* MgZnF4 (Cmmm): LDA compression modulus 116 GPa
* I2OSr2 (Cmmm): PBEsol frequency of the lowest Γ-point optical mode (negative values denote imaginary frequencies) -31.95 1/cm